DFT-PBEsol predicts that intermetallic Li2NdIn (space group Fm-3m) (remark: not the ground state) has a net magnetic moment μ of 0.86 μB per atom.
DFT-PBE predicts that wurtzite silicon carbide (initial structure: wurtzite) has a calculated lowest direct bandgap of 3.942 eV. In experiments on SiC (3C, F-43m), the smallest direct gap is 6.0 eV (298 K).
DFT (LDA) predicts that HfTiGeSi3 (space group C2) has a V/N of 15.0 A^3/atom.
PET-OMAD-S (machine-learned potential) gives ZrSiGeC (space group R3m) a Hill-averaged shear modulus GH of 20.34 GPa, a VRH Young's modulus of 57.49 GPa, an elastic stiffness constant C11 of 153.2 GPa, an elastic stiffness constant C12 of 96.62 GPa, an elastic stiffness constant C13 of 82.01 GPa and an elastic stiffness constant C33 of 162.4 GPa.